SbFeO3 (space group R3c, rhombohedral), no spin
functional: GGA-PBEsol
remark: doubtful: it includes the strain energy of another functional's geometry
total energy with respect to the ferromagnetically initialised solution: 130.9 meV per Fe atom

Ga2SiTe (space group P3m1), +2% biaxial strain in the (0001) plane, other dimensions held
functional: DFT-LDA
elastic strain energy: 9.127 meV atom⁻¹
average in-plane stress (σxx + σyy)/2 (tensile > 0): 2.756 GPa

HgZnTe2 (space group R3m, rhombohedral)
functional: DFT-LDA
computed bandgap: 0.24 eV

Na2GeO2 (space group P2_12_12_1, orthorhombic)
functional: SevenNet-l3i5+D3(BJ) (machine-learned potential)
lowest zone-centre optic mode frequency (negative when imaginary): 58.97 cm-1